According to DFT-r2SCAN, a stack of monoclinic HfO2(001) between Ti3AlC(001) electrodes (interface 1) (remark: one small model of the interface) has an Al–Hf bond density at the electrode/oxide interface of 3.0 per nm², a mean Al-Hf bond length across the electrode/oxide interface of 3.10 Å, an Al–O bond density at the electrode/oxide interface of 2.3 per nm², a mean Al-O bond length across the electrode/oxide interface of 1.91 Å, a Ti–O bond density at the electrode/oxide interface of 6.8 per nm² and a mean Ti-O bond length across the electrode/oxide interface of 2.12 Å.